DFT (LDA) predicts that ordered GaP0.5As0.5 in Pm, monoclinic (Pm order with 44% unlike pairs) has an E_rel (reference: Pm ordering, 56% unlike pairs) of 2.681 meV per atom.